## monoclinic ordered Hf₀.₅Zr₀.₅O₂ (space group Pc, #7), substitutional Mg on the Hf site, -2 charge state, polar o-phase, Hf and Zr ordered on alternate (001) planes
r2SCAN meta-GGA results
Bader charge of O (mean over 3 atoms 2.1 Å from the defect's centre): -1.35 e
Bader charge of O (mean over 2 atoms 2.2 Å from the defect's centre): -1.35 e
Bader charge of O (one atom 2.3 Å from the defect's centre): -1.37 e
Bader charge of O (one atom 2.5 Å from the defect's centre): -1.32 e
Bader charge of O (one atom 3.2 Å from the defect's centre): -1.32 e
Bader charge of Zr (one atom 3.3 Å from the defect's centre): 2.66 e

## zinc-blende AlP (space group F-43m), Si on Al's site, charge +1, no free-carrier scattering, 1e20 defects/cm³
HSE06 (partly with r2SCAN force constants) + T-matrix and Boltzmann transport results
remark: the same calculation in r2SCAN missed its lab check on dopants that give free carriers; the defect's scattering is probably a little low
lattice thermal conductivity at 200 K: 147 W/(m K)
lattice thermal conductivity at 400 K: 63.6 W/(m K)
lattice thermal conductivity at 600 K: 40.3 W/(m K)